Simulation summary

We ran SCAN on alpha-Sm (space group R-3m) (remark: 4f moments left out) and found that its spin moment of Sm is 0.00 μB. As measured, Sm (R-3m) has an ordered moment of 0.1 μB (rhombohedral, for Sm).